Calculated properties

missing nitrogen atom with 2 added hydrogen atoms near the interface of SiO2 with the polar faces of GaN, 1.3 Å inside GaN from interface 1, SiO2/GaN on the (0001) Ga face; DFT-r2SCAN (remark: one site in one model; the defect moves or rebonds away from this site; includes a wider rearrangement of the stack; an unsure charge correction; its depth differs with its charge; not checked against measurements); Eb(2 H), free-atom reference, positive if bound, EF = E_VBM + Eg/2 of GaN 4.83 eV
missing nitrogen atom with 2 added hydrogen atoms near the interface of Si3N4 with the polar faces of GaN, interface 1, GaN (0001) (Ga face)/amorphous Si3N4, d = 1.5 Å into the Si3N4; DFT-r2SCAN (remark: one site in one model; the defect moves or rebonds away from this site; the passivant doesn't stay bonded at the defect; not checked against measurements); binding energy of 2 H atoms with respect to free atoms, positive for bound, Fermi level at the GaN valence-band edge 6.86 eV
near-interface O vacancy complexed with 2 H atoms at a-SiO2/β-Ga2O3(-201), site 1.0 Å deep in the β-Ga2O3 layer from interface 1; DFT-HSE06 (remark: one site in one model; the passivant doesn't stay bonded at the defect; includes a wider rearrangement of the stack; not checked against measurements); binding energy (positive if bound) relative to 2 free H atoms (Fermi level at the VBM of β-Ga2O3) 9.78 eV; binding energy (positive if bound) relative to 2 free H atoms (Fermi level at mid-gap of β-Ga2O3) 5.59 eV
V_O–2H complex near the o-Hf0.5Zr0.5O2(100)/a-SiO2 interface, located 1.8 Å inside the orthorhombic Hf0.5Zr0.5O2 layer from interface 1; DFT-HSE06 (remark: one site in one model; not checked against measurements); E_bind(2 H) referenced to free atoms, positive for binding, q = +1 for both initial and final states 3.69 eV; E_bind(2 H) referenced to free atoms, positive for binding, q = 0 for both initial and final states 5.92 eV; E_bind(2 H) referenced to free atoms, positive for binding, q = -1 for both initial and final states 6.05 eV; E_bind(2 H) referenced to free atoms, positive for binding, q = -2 for both initial and final states 5.95 eV; binding energy (positive if bound) relative to 2 free H atoms (Fermi level at the CBM of orthorhombic Hf0.5Zr0.5O2) 5.95 eV
V_O with 2 added H near the a-HfO2/a-SiO2 interface, 1.5 Å from interface 1 on the amorphous SiO2 side; DFT-HSE06 (remark: one site in one model; the passivant doesn't stay bonded at the defect; includes a wider rearrangement of the stack; an unsure charge correction; its depth differs with its charge; not checked against measurements); energy required to remove 2 H as free atoms, with EF at the VBM of amorphous HfO2 10.13 eV